1. restructured clean β-Ga₂O₃(010) after O-to-F exchange of 10.2 O nm⁻² at 2 F per O removed, cell area 1.37 nm²: r2SCAN+rVV10 (remark: a rebuilt layer, which a real surface needn't reach) valence-band maximum (VBM) of the upper half-slab on the absolute vacuum scale -9.21 eV, LUMO energy of the top half of the slab with respect to the vacuum level -4.79 eV
2. a-InZnO (In:Zn = 1:1), O atom (neighbours Zn at 1.92 Å (which has 4 O), In at 2.15 Å (6 O), In at 2.18 Å (6 O), In at 2.26 Å (6 O)), no defects, quench #4, broadening = 1 eV, energy calibrated to expt. ZnO peak: LAK with a full core hole on r2SCAN geometries (remark: not checked against measurements; a learned potential made the glass) peak absorption cross section at the oxygen K edge (1st peak out of 4) 0.98 Mb, maximum cross-section σ_max of O K-edge absorption peak 2 of 4 0.63 Mb, σ_abs at the 3rd of 4 O K-edge peaks 0.59 Mb, O K-edge absorption cross section at the 4th of 4 peaks 0.39 Mb
3. one Zn atom on a free-standing 1H-WS₂ sheet missing one complete WS_6 trigonal prism: r2SCAN+rVV10 (remark: not checked against measurements; the empty opening is metastable; the atom falls into the opening, which then holds it; leaving the opening costs more) penetration barrier through the sheet from the landing site 0.00 eV
4. MgO, (Hᵢ–V_Mg) defect complex, charge 0, spin 1/2, about C4v symmetry, nucleus: H with 1 O at 0.98 Å, part of the defect, 3.13 Å from the atom with the most spin: DD-PBE0 on HSE06 geometries (remark: HSE06, which gave the structure, may spread the hole too far) isotropic component of the ¹H hyperfine tensor 0.11 MHz, T(¹H) (A∥ = A_iso + 2T) 2.30 MHz, net spin within the atom's Voronoi cell -0.002 electrons
5. Rh6 cluster on Ru(0001), most favorable adsorption geometry found, cluster unreacted with the surface: r2SCAN+rVV10 (remark: this method missed its lab check; a larger cell may hold a lower, longer shape; the program warned about an electronic state) splitting energy into 4-atom + 2-atom adsorbed clusters 1.40 eV
6. AlH(CH₃)₂F(ads) → Al(CH₃)₂F(ads) + H(ads) on IrAl(110) with mixed Al/Ir termination: harmonic transition-state theory on rev-vdW-DF2 (remark: this method missed its lab check on barriers; a bond is so stretched that an adsorbate may be little more than its pieces) log10 of the forward rate constant in s⁻¹ at 200 °C 12.3, log10 of the forward rate constant in s⁻¹ at 300 °C 12.5, log10 of the forward rate constant in s⁻¹ at 400 °C 12.6
7. oxidative addition reaction Co(CO)₃ + HI → CoHI(CO)₃ in the gas phase: ωB97X-D3(BJ) entropy of activation at 298 K and 1 bar (doublet pathway, from separated reactants) -125.8 J/(mol K), ΔE_ZPE (doublet TS minus separated reactants) 2.5 kJ mol⁻¹
8. system of two uncharged Ne atoms in free space, zero of energy at infinitely separated atoms, lowest electronic state obtained: scalar-relativistic ωB97M-V (remark: the same calculation in r2SCAN missed its lab check on noble gases' repulsion below 80 eV) interaction energy at a separation of 0.35 Å 733.1 eV, interaction energy at a separation of 0.4 Å 514.7 eV, interaction energy at a separation of 0.45 Å 368.6 eV, interaction energy at a separation of 0.5 Å 269.4 eV, interaction energy at a separation of 0.6 Å 153.2 eV, interaction energy at a separation of 0.7 Å 95.53 eV
9. gaseous triazole, name: 1,2,4-triazole: ωB97M-V//ωB97X-D3(BJ) first vertical ionization energy 10.29 eV, IE_ad 9.83 eV
10. zinc-blende GaAs (F-43m), Ca on Ga's site, in the growth that favours it most, with chemical potentials relative to the elements of -2.51 eV for Ca and -0.85 eV for Ga: r2SCAN with HSE06 band edges (remark: a lower state may be missing; not checked against measurements) E_form at the VBM (q = 0) 2.58 eV, E_form at the VBM (q = -1) 2.72 eV, midgap formation energy 2.04 eV
11. pre-reaction complex of the gas-phase ligand exchange MoO₂I₂ + Al(CH₃)₃ → MoO₂(CH₃)I + Al(CH₃)₂I, spin singlet: ωB97X-D3(BJ) relative entropy at 298 K and 1 bar (vs. separated reactants) -164.1 J/(mol K), additional inter-reactant O–Al bond distance 2.07 Å, MBO of the extra O–Al bond between the two reactants 0.31, Hirshfeld partial charge summed over the first reactant's atoms 0.25 e
12. non-crystalline Si₃N₄ with 4.3 surface NH₂ and 4.3 surface NH per square nanometer, reaction [CH2O3S]H* + RuO4 → [CH2O3S]ORuO2(OH)* at a full inhibitor layer of methanesulfonic acid (bound by MeSO3H + NH2* → CH3SO3* + NH3; 3.4 per nm²), 1.16 nm² surface unit cell, gas-phase pressure of 10 Pa: transition-state theory on r2SCAN+rVV10 (remark: not checked against measurements; an unconfirmed saddle; its edge-sharing tetrahedra may be unusually reactive; one patch of a glass that a learned potential made; the slab has a lower form; with estimated vibrations) log10 of the net rate per site in s⁻¹ at 150 °C, ignoring competing reactions -14.3, log10 of the net rate per site in s⁻¹ at 250 °C, ignoring competing reactions -11.6, log10 of the net rate per site in s⁻¹ at 350 °C, ignoring competing reactions -9.7
13. quartz (SiO₂) (P3₂21), (Oᵢ–As_Si) defect complex, charge 0, spin 1/2, about C1 symmetry, nucleus: Si with 4 O at 1.61 Å, 3.25 Å from the atom with the most spin: PBEsol on HSE06 geometries net spin within the atom's Voronoi cell 0.000 electrons
14. gaseous Htriaz⁻, doublet, anion of: 1,3-diisopropyltriazene: ωB97X-D3(BJ) (remark: more diffuse functions might bind the anion more; the ion is at best metastable) N-N bond length (min.) 1.341 Å, greatest internuclear distance between two N atoms bonded to each other 1.434 Å, N–H bond length 1.023 Å
15. TiN(001)/a-Al₂O₃/TiN(001) stack with 5.2 extra O atoms per nm², Ti atom (bonded to 2 O at 1.87 to 2.19 Å and 4 N at 2.05 to 2.21 Å; bonded to the added O; in the electrode's outer plane) at O on N's site (in the electrode's outer plane) in a stack: PBEsol ΔSCF on r2SCAN geometries (remark: atoms' shifts narrowly missed their lab check; one small model of the interface; the stack has a lower, rebuilt form) Fermi-level-referenced Ti 2p3/2 binding energy (calibrated with one measured line) 456.28 eV, Ti 2p XPS peak shift on the binding-energy scale, measured from the mean position inside the defect-free electrode 0.79 eV, Ti 2p ΔBE (initial-state part, ref. mean BE inside the electrode without the defect) 0.70 eV, final-state contribution to the Ti 2p core-level shift relative to the mean line inside the electrode without the defect 0.09 eV
16. HF on mono-Br-terminated Si(100)-(2×1), both dimer atoms carrying one Br each, 0.85 intact molecules per nm²: r2SCAN+rVV10 shortest H-bond distance r(H···Br), adsorbate F-H donor 2.23 Å, largest change in d(F–H) from the free to the adsorbed molecule 0.023 Å